Calculated properties

HSE predicts that C_O defect near the interface between amorphous Al$_2$O$_3$ and the amorphous InGaZnO$_4$ beneath it (1.2 Å deep in a-InGaZnO$_4$, measured from interface 1) (remark: one site in one model; the glass itself may hold the carrier; includes a wider rearrangement of the stack; an unsure charge correction; its depth differs with its charge; this method missed its lab check) has an E(+6/+4) − E$_V$, with E$_V$ of amorphous InGaZnO$_4$ of 2.58 eV. r²SCAN gives O_i near the o-HfO$_2$(100)/a-SiO$_2$ interface (0.1 Å into the orthorhombic HfO2 from interface 1, bonded to 1 Hf + 1 O at charge +1, bonded to 1 Hf + 1 Si at charge -2) (remark: one site in one model; the same calculation in HSE06 missed its lab check) a position of the +1/0 level above the valence-band top of orthorhombic HfO$_2$ of 1.00 eV and a position of the 0/-2 level above the valence-band top of orthorhombic HfO$_2$ of 1.27 eV. r2SCAN molecular dynamics gives the recoil ejection of Ru from the surface of Ru(0001), with a quarter layer of O in hcp hollows (2×2) (one trajectory following a 9.66 eV push of Ru directly away from the surface along its normal, 10 Ru-Ru and 1 Ru-O bonds holding it, 1.14 Å beneath the uppermost atom, 1.01 nm² cell at 0 K) a F$_{restoring}$ on Ru at t = 127.47 fs of 1.06 eV/Å and a F$_{restoring}$ on Ru at t = 163.47 fs of 0.48 eV/Å. rev-vdW-DF2 predicts that the reaction Ti(C6H6)2(g) + 2 SiCl4(g) + 7 H2(g) → TiSi2(s) + C6H6(g) + 3 C2H4(g) + 8 HCl(g) (remark: this method missed its lab check, putting depositions too far uphill) has a ΔE$_{rxn}$ (electronic) of 5.05 eV, a reaction Gibbs energy at 200 °C with all gaseous species at partial pressures of 1 bar of 3.35 eV, a reaction Gibbs energy at 300 °C with all gaseous species at partial pressures of 1 bar of 2.91 eV and a reaction Gibbs energy at 400 °C with all gaseous species at partial pressures of 1 bar of 2.48 eV. LAK on r2SCAN geometries gives a Ga atom (neighbours O at 1.75, 1.78 and 1.83 Å; nearest metal Ga at 3.16 Å; 2.06 Å from the defect) at an O vacancy (charge +2; the missing O was bonded to 2 In and 1 Ga; nearest metals In at 1.7 Å, Ga at 2.1 Å, In at 2.5 Å, Ga at 2.8 Å and Zn at 3.0 Å) in amorphous mixed oxide of indium, gallium and zinc in the atomic proportions 2:3:1 (remark: such values missed their lab check; a learned potential made the glass; includes a lasting rearrangement of the glass) a C_Q(⁷¹Ga) of 63.2 MHz and a η (EFG) of 0.26. HSE predicts that a threefold-coordinated Si atom (O_3≡Si•) near the interface of SiO$_2$ on Si(001) (model 3) (3.6 Å into the amorphous SiO2 from interface 2, total charge 0, reaction: Si-H + HCl → Si-Cl + H2) (remark: one path at one site in one model; not checked against measurements) has a ΔE$_{IS}$ relative to a lone neutral passivated DB and HCl gas of 0.11 eV, a transition state (TS) energy with the non-interacting neutral passivated defect and HCl gas molecule as the reference of 1.78 eV, a product-state energy referenced to the isolated neutral passivated defect and gaseous HCl of -0.28 eV and an asymptotic reaction energy (separated reactants to separated products) of -0.67 eV. r2SCAN on r2SCAN+rVV10 geometries predicts that one Ar atom in vitreous HfAl$_2$O$_5$ (in the limiting constriction of one cell, whose centre lies 1.09 Å from the nearest atom of the undistorted network, shortest contact 2.43 Å for Ar···O) (remark: not checked against measurements; a learned potential made the glass; bonds of the glass change; one of the path's saddles is unconfirmed, so the barrier may be too low) has a bottleneck energy of the easiest permeation path through the glass, relative to the permeant in vacuum of 5.85 eV and a diffusion energy barrier ΔE$_{diff}$ (top of the easiest pathway through the glass, with the lowest-energy site as zero) of 3.69 eV. PBEsol on HSE06 geometries predicts that a defect pair of nitrogen substituting for oxygen and zinc substituting for gallium ($\mathrm{N_{O}}$–$\mathrm{Zn_{Ga}}$) in monoclinic gallium sesquioxide (charge +2, spin 1, on the Ga site with 4 O at a mean 1.84 Å and the O site with 3 Ga at a mean 1.91 Å, about C1 symmetry, nucleus: Ga with 4 O at 1.78 to 2.05 Å, 2.77 Å from the atom with the most spin) (remark: the ground state is unsure; the isotropic part lacks core polarization) has an isotropic hyperfine parameter a(⁶⁹Ga) of 47.9 MHz and an anisotropic part (A∥ − a$_{iso}$)/2 of the ⁶⁹Ga hyperfine interaction of 6.38 MHz. LAK on r2SCAN geometries predicts that BP (F-43m) with C replacing 1.56% of the P atoms (6.7×10²⁰ cm⁻³) (neutral dopants in a periodic supercell, undoped r2SCAN lattice parameters, without SOC) (remark: not checked against measurements) has a ΔE$_{VBM}$ (doped minus undoped, host cores aligned) of 0.070 eV, a spectral weight retained by the valence band edge of 98 %, an atom-projected weight of C at the valence band edge E$_V$ of 1.5 %, an energy shift of the bottom of the conduction band on doping, with the cores of the host atoms lined up of 0.052 eV, a Bloch spectral weight of the CB edge of 99 % and a carbon character of the conduction band edge of 0.1 %. rev-vdW-DF2//r2SCAN+rVV10 predicts that the etch step (*O)3Si(OH) + HF(g) + NH3(g) → (*O)2SiF(OH) + *OH + NH3(g) (HF breaking the Si-O back bond, with NH3 as the proton's relay) on amorphous SiO2 with 2.1 OSiMe3 and 2.1 OH per nm² (at the Si that starts bonded to O at 1.60, O at 1.61, O at 1.62 and O at 1.65 Å, whose 1.61 Å bond breaks, 1.45 nm² cell) (remark: r2SCAN+rVV10 missed its lab check on barriers; a lower path may exist; one patch of a glass that a learned potential made; one site of one small amorphous model) has an energy of the transition state with respect to the infinitely separated reactants of 0.21 eV and an activation energy E$_a$ of the reverse reaction from an intermediate of 0.14 eV. HSE06 ΔSCF on r2SCAN+rVV10 geometries gives an O atom (in C2H3O2; bonded to C, and to La of the surface; accepting an H bond from O; one of 2 alike) of reacted acetic acid (split into C2H3O2 (on La) and H (on O)) on hydroxylated hexagonal La2O3(0001), with 10.0 OH per nm² (coverage 0.83 per nm²) (remark: its lab check passed, but had no case like this; one of several forms of this termination; the surface is metastable, as it has a lower form; the substrate's O line converged slowly; other products may be lower; a little less sure, as it converged slowly) an O 1s core-level shift with respect to the substrate line of 3.31 eV. binary-encounter-Bethe (BEB) theory on G0W0 levels//ωB97X-D3(BJ) predicts that gaseous CoCp(PMe3) (name: (cyclopentadienyl)(trimethylphosphine)cobalt) (remark: not checked against measurements) has a total electron-impact ionization cross section at 50 eV of 29.3 Å², a total electron-impact ionization cross section at 70 eV of 30.9 Å², a total electron-impact ionization cross section at 100 eV of 30.3 Å², a total electron-impact ionization cross section at 200 eV of 24.6 Å², a total electron-impact ionization cross section at 500 eV of 14.9 Å² and a total electron-impact ionization cross section at 1000 eV of 9.15 Å². rev-vdW-DF2 predicts that the band of the umbrella of CH3 bonded to C (2 modes per cell) at the reacting site after the step Ru(dmbd)(CO)3 → Ru(dmbd)(CO)2* + CO (dmbd = 2,3-dimethylbutadiene) on β-Si3N4(0001) with 6.0 NH2 and 6.0 NH per nm² (1.5 nm² cell) (remark: such values missed their lab check in r2SCAN+rVV10; the product may have lower forms) has an intensity-weighted band centre (harmonic) of 1356 cm-1. LAK on r2SCAN geometries gives InAlP2 (P-4m2) with Be on 3.12% of the Al sites (3.4×10²⁰ cm⁻³) (ordered alloy, periodic array of neutral dopants, at the undoped r2SCAN lattice, no spin-orbit coupling) (remark: not checked against measurements) a band velocity at the Fermi surface normalized to the undoped band's (corrected for the dopant array's band folding) of 1, a spectral weight retained by the unfolded band at E$_F$ of 93 %, a Be band character at E$_F$ of 0.5 % and a site-projected band weight at the Fermi surface (replaced atom, before doping) of 0.2 %. GGA-PBEsol gives CoGe$_2$Y (#63) (remark: not checked against measurements) a ρ₀λ product along a (constant mean free path approximation) of 11.3 ×10⁻¹⁶ Ω m², a ρ₀λ product along b (constant mean free path approximation) of 34.5 ×10⁻¹⁶ Ω m², a (ρ₀λ)_c, constant mean free path of 9.15 ×10⁻¹⁶ Ω m² and a ρλ averaged over directions at constant λ of 13.2 ×10⁻¹⁶ Ω m². G0W0@ωB97X-D3(BJ)//ωB97X-D3(BJ) gives gaseous Te(NMe2)(OH) (name: (dimethylamido)(hydroxo)tellurium) (remark: not checked against measurements) an IE of occupied level 14, numbered from the top with degenerate levels merged of 23.2 eV, an IE of occupied level 15, numbered from the top with degenerate levels merged of 27.9 eV and an IE of occupied level 16, numbered from the top with degenerate levels merged of 30.4 eV.